## K2Ca2SbAs (P4mm)
DFT (PBEsol) results
bulk modulus: 21 GPa

## Sr2AgAs (R-3m)
DFT (PBEsol) results
energy of formation: -0.63 eV/atom

## PdTe5 (P2/m)
r2SCAN meta-GGA results
density of states within about 0.4 eV of the Fermi level: 0.404 states/eV per atom

## Cs3AgF6 (P-1), at 4 GPa
HSE12 results
remark: doubtful: the cells may be in different spin or electronic states, so their differences needn't come from the stated change
theoretical band gap: 2.87 eV

## Al4CN2O (I-42m), at 9 GPa
PET-OMAD-S (machine-learned potential) results
mean lattice thermal conductivity at 300 K: 120.8 W/(m K)
lattice thermal conductivity across the c axis at 300 K: 123.0 W/(m K)
lattice thermal conductivity along the c axis at 300 K: 116.4 W/(m K)
mean lattice thermal conductivity at 300 K with a single isotope of each element: 121.0 W/(m K)

## Rb2Cd2SSe2 (C2/m)
HSE06 hybrid DFT results
theoretical smallest direct gap: 2.254 eV

## CrTiSi2C4 (P3m1)
r2SCAN meta-GGA results
remark: without LO-TO splitting
top optical phonon: 828 cm-1

## Ba4CaTe5 (R-3m)
HSE06 hybrid DFT results
lattice constant a: 4.884 Å
lattice constant c: 59.95 Å
density: 4.937 g/cm³
mean distance to the nearest neighbour: 3.437 Å

## Ag2HgGeS3Te (Cm)
HSE06 hybrid DFT results
mean electron mass: 0.13 m_e

## CsAlSe3 (Cc), +1.6% biaxial strain in the (001) plane, other dimensions held
LAK results
theoretical smallest direct gap: 2.454 eV

## Ti2TaW5 (C2/m), +1.5% biaxial strain in the (001) plane
r2SCAN meta-GGA results
density of states within about 0.2 eV of the Fermi level: 0.875 states/eV per atom
energy relative to the unstrained cell: 5.603 meV/atom
mean in-plane stress, positive in tension: 4.037 GPa

## Zn6SeTe5 (P-4m2)
B3PW91 results
theoretical smallest direct gap: 2.487 eV

## ScAg5 (P4/mmm)
DFT (PBEsol) results
bulk modulus: 108 GPa

## high-temperature hexagonal barium aluminate, +1.5% uniaxial strain along [1-100]
HSE06 hybrid DFT results
theoretical smallest direct gap: 5.715 eV
energy relative to the unstrained cell: 1.180 meV/atom
uniaxial stress, positive in tension: 1.684 GPa
experiment: unstrained BaAl2O4 (P63): band gap 5.8 eV (approximate)

## Sc3Ir2Ag (P4/mmm)
r2SCAN meta-GGA results
density: 9.804 g/cm³
mean distance to the nearest neighbour: 2.806 Å
lattice constant a: 3.178 Å
lattice constant c: 10.52 Å
mean distance from the Sc site to its 14 nearest neighbours: 3.039 Å

## MgAs2 (Pna2_1)
r2SCAN meta-GGA results
static permittivity: 9.4

## Mg2AsP7 (P1), -2% biaxial strain in the (001) plane
PET-MAD-S 1.6 (machine-learned potential) results
volume: 19.6 Å³/atom

## ZnNbPt2 (P4/mmm)
r2SCAN meta-GGA results
volume: 15.2 Å³/atom

## CsPS2 (R-3m)
DFT (PBEsol) results
hole mass (harmonic mean over directions): 0.423 m_e
shear modulus (Hill average): 35.08 GPa
Young's modulus (Hill average): 85.35 GPa
elastic constant C11: 98.89 GPa
elastic constant C12: 14.40 GPa

## TaAgInSn (Pmmm)
OFR2 results
density of states within about 0.2 eV of the Fermi level: 0.642 states/eV per atom
mean Fermi velocity: 4.373 10⁵ m/s

## AsS2 (C2)
SCAN+rVV10 results
theoretical smallest direct gap: 2.166 eV

## Ba3Au2Cu2As4 (P-3m1)
TPSS results
remark: doubtful: it includes the strain energy of another functional's geometry
energy of formation: -0.64 eV/atom

## BaCaAg2Te2F2 (P4mm)
DFT (PBEsol) results
elastic Debye temperature: 213.3 K

## BaAgSi6 (P4/mmm), on the lattice of BaAgGa6
HISS+SOC results
theoretical band gap: 0.00 eV